rutile TiO2, nearest-neighbor Ga_Ti–V_O pair, charge +1, atom: Ti with 5 O at 1.78 to 1.93 Å, 2.3 Å from the defect / PBEsol ΔSCF on r²SCAN geometries (remark: such values missed their lab check, which had only other elements) / Ti 2p core-level binding energy shift from the defect-free crystal: -0.28 eV
4H-SiC in P63mc, Cl on C's site next to Ti on Si's site, 4H polytype, charge +3, on the C site with 4 Si at 1.89 Å and the Si site with 4 C at 1.88 to 1.89 Å, atom: Ti with 4 C at 1.96 to 2.18 Å, 1 Cl at 2.53 Å and 3 Si at 2.59 Å, part of the defect / r²SCAN ΔSCF (remark: such values missed their lab check, which had only other elements) / Ti 2p core-level binding energy shift relative to substitutional Ti on the Si site in charge state 0: 1.00 eV / initial-state term of ΔEB(Ti 2p) (reference: Ti on the Si site, defect charge 0): 1.06 eV / final-state contribution to the Ti 2p core-level shift relative to Ti on the Si site in charge state 0: -0.06 eV